DFT results

HSE06 predicts that NaGaP [C2/m] has a calculated band gap of 1.10 eV.
HSE06 gives Bi₂GeO₅ [Cmc2₁] a calculated band gap of 3.72 eV. When Bi2GeO5 (orthorhombic, Cmc21) is measured, the optical gap is 3.35 eV (powder, nanostructure, from absorption edge near 370 nm, nanosheet microflowers, UV-vis diffuse reflectance).
G0W0 with spin-orbit coupling predicts that GaAlSb₂ [I-42d] has a calculated band gap of 1.30 eV.
HSE06 predicts that CsZnAlF₆ [Pnma] has a calculated band gap of 7.62 eV.
DD-r2SCANH with spin-orbit coupling predicts that ZnGeTeO₆ [P312] has a calculated band gap of 5.19 eV.
GW (G₀W₀@r2SCAN) gives Sn₃GeO₅ [P2₁] (start: r²SCAN) a calculated band gap of 2.91 eV.
r2SCANh predicts that Tl7AgTi8W8O40F8 [Cm] has a calculated band gap of 3.96 eV.
HSE06 predicts that PdSeO4 [C2/c] has a calculated band gap of 3.30 eV.